Computed values

Formula & Symmetry & Method & Result \\
\hline
InScN$_2$ & P3m1, no. 156 & DFT-PBEsol & lowest Γ-point phonon frequency excluding acoustic modes (imaginary reported as negative) 121.6 cm-1; mean electronic dielectric constant ε$_∞$ 6.930; orientationally averaged refractive index in the long-wavelength limit 2.632 \\
SrPbZr$_2$O$_6$ & Pmm2, no. 25 & MACE-MPA-0+D3(BJ) (machine-learned potential) & lowest Γ-point phonon frequency excluding acoustic modes (imaginary reported as negative) 51.37 cm-1 \\
anatase TiO2 & I41/amd & DFT-PBEsol & lowest Γ-point phonon frequency excluding acoustic modes (imaginary reported as negative) 132.2 cm-1 \\
La4MgOS6 & P63mc & DFT-PBE & lowest Γ-point phonon frequency excluding acoustic modes (imaginary reported as negative) 24.45 cm-1 \\